DFT results

Formula	Symmetry	System	experimental value	Functional	Remark	Result
SnGeSiN4	Cm	neutral Ge vacancy (6-fold site), 28-atom cell, from the pure elements	-	vdW-DF	doubtful: it includes the strain energy of another functional's geometry	formation energy 4.7 eV
hexagonal Mn₂SbBi	P-6m2	(11-20) surface plane, thickness t = 4.2 Å	-	SevenNet-0 (machine-learned potential)	-	surface energy 0.5 J/m²
monoclinic ordered In₀.₅Ga₀.₂₅Al₀.₂₅N	Cm	(010) surface plane, thickness t = 6.7 Å	-	HSE06@PBE	-	calculated smallest direct gap 1.930 eV
monoclinic CoNiGeSi	P2₁/m	(001) surface plane, thickness t = 11.7 Å	-	PBE	-	density of states within about 0.2 eV of the Fermi level 0.483 states/eV per atom
tetragonal ordered Hf₀.₂₅Ti₀.₇₅O₂	P-4m2	Nb replacing Ti (site 2 of 2), 8.33% Nb-doped	-	PBE	doubtful	net spin moment of the cell 0.335 μB; largest spin moment on one atom 0.054 μB
Ta5NbC2N	P1	-	-	PBE	-	density 13.86 g/cm³; mean distance to the nearest neighbour 2.175 Å; lattice constant a 4.945 Å; lattice constant b 5.380 Å; lattice constant c 5.384 Å; mean distance from N to its 6 nearest neighbours 2.174 Å
orthorhombic ordered Na₂MgSe₀.₅S₁.₅	Fmm2	-	-	PBEsol	-	shear modulus (Hill average) 12.48 GPa; Young's modulus (Hill average) 32.39 GPa; highest zone-centre vibration of the computed cell 327.1 cm⁻¹; energy of mixing from Na2MgSe2 and Na2MgS2 in the P-4m2 structure 1.442 meV/atom; Poisson's ratio (Hill average) 0.297; longitudinal speed of sound in a polycrystal 4.569 km/s
CaO (quicklime)	-	(001) surface plane, thickness t = 4.8 Å	-	LDA	-	ionization potential 4.2 eV
monoclinic BiSbS₃	Cm	-	-	PET-MAD-S 1.6+D3(BJ) (machine-learned potential)	-	volume 25 Å³ per atom
monoclinic Na₂ZnSnO₄	C2/m	(010) surface plane, thickness t = 4.7 Å	-	PBEsol+D3	doubtful: the gap is so narrow that the bands may be crossed or inverted	calculated smallest direct gap 0.194 eV
orthorhombic nickel germanide	Pnma	(001) surface plane, thickness t = 5.7 Å	-	BLYP	-	density of states within about 0.2 eV of the Fermi level 0.503 states/eV per atom
1T-PtSe2	P-3m1	sheet, 2 layers	-	PBE+D3(BJ)	-	cleavage energy 0.7 J/m²
rhombohedral Ga₂Al₂C₃	R-3m	(11-20) surface plane, thickness t = 6.7 Å	-	PBE	-	mean distance to the nearest neighbour 1.974 Å; distance between the film's outermost nuclei 5.219 Å; shortest distance between two atoms 1.954 Å
Ti2Mo2CN	Imm2	(100) surface, 4.2 Å film	-	PBE	-	density of states within about 0.2 eV of the Fermi level 0.725 states/eV per atom
tetragonal ordered Cs₀.₅K₀.₅Sn₂Cl₅	I422	-	-	PBE	-	volume 32 Å³ per atom
monoclinic ordered Ge₁.₅Si₁.₅N₄	C2	-	-	HSE06@PBE	-	calculated widest gap near the Fermi level 4.335 eV; calculated gap between filled and empty levels 4.335 eV
In2S3	R-3c	(0001) surface, 5.9 Å film	bulk In2S3 (β, I41/amd): band gap 2.1 eV (indirect)	PBE0@PBE	-	calculated band gap 3.0 eV
cubic Ti₃NbLi₄	Im-3m	-	-	SevenNet-0 (machine-learned potential)	-	volume 14 Å³ per atom
HfSn3O8	Immm	-	-	PBE	-	formation energy -2.0 eV per atom
tetragonal Zr₃VN₄	P4/mmm	-	-	LDA	-	density of states within about 0.4 eV of the Fermi level 0.339 states/eV per atom; largest spin moment on one atom 1.749 μB
NbSeSBr2	C2/m	-	-	r2SCAN+D3(BJ)	-	lattice constant a 6.645 Å; lattice constant b 11.55 Å; lattice constant c 6.877 Å; density 4.886 g/cm³; mean distance to the nearest neighbour 2.458 Å; β of the conventional cell 110.5 °
orthorhombic TiGeO₄	Cmmm	neutral O-site vacancy (next to 2 Ge and 1 Ti), supercell of 24 atoms	-	PBE	-	mean outward shift of the defect site's first shell of neighbours 0.044 Å; largest shift of a host atom 0.287 Å
hexagonal InS (indium monosulfide)	P6₃/mmc	ultrathin sheet, 1-layer	-	PBE+D3(BJ)	-	ionization potential 6.4 eV
cubic La₃GdPt₄Bi₄	P-43m	Ga replacing Pt, 1/8 substitution	-	PBE	doubtful	substitution energy 2.5 eV
cubic ordered In₀.₂₅Ga₀.₇₅Sb	P-43m	-	-	PBEsol	doubtful	transverse speed of sound in a polycrystal 1.725 km/s; elastic Debye temperature 185.8 K
rhombohedral Sc₃AlO₆	R3	-	-	PBEsol	-	transverse speed of sound in a polycrystal 4.799 km/s; elastic Debye temperature 723.9 K
rhombohedral ordered Ga₀.₆Al₀.₄Sb	R3m	-	-	PBE	-	formation energy -0.2 eV per atom
monoclinic W₃Ge₂Si₄	C2/m	Sb replacing Si (next to 2 Ge, 3 Si and 5 W), 1/12 substitution	-	r2SCAN+SOC	doubtful: it includes the strain energy of another functional's geometry	substitution energy 2.5 eV
ZrTi2VC2N2	P2/m	-	-	PBE	-	density 5.848 g/cm³; mean distance to the nearest neighbour 2.135 Å; lattice constant a 5.329 Å; lattice constant b 3.080 Å; lattice constant c 10.19 Å; β of the conventional cell 100.1 °
beta′-MgAg	-	In replacing Mg, 1/16 substitution	-	PBE	-	density of states within about 0.4 eV of the Fermi level 0.287 states/eV per atom
orthorhombic ordered Si₁.₅Ge₀.₅C	C222₁	(110) surface plane, thickness t = 9.1 Å	-	HSE06@PBE	-	calculated band gap 1.0 eV
orthorhombic ordered TiTa₀.₅Nb₀.₅O₄	C222	-	-	MACE-MPA-0 (machine-learned potential)	-	highest zone-centre vibration of the computed cell 655.3 cm⁻¹